First-principles data

Compound, Space group, System, Theory, Formation energy E_f [eV]
Hf2GaAl3, R-3m, "neutral hafnium on the gallium site, 24-atom cell, from the pure elements", PET-OMat-S (machine-learned potential), 1.40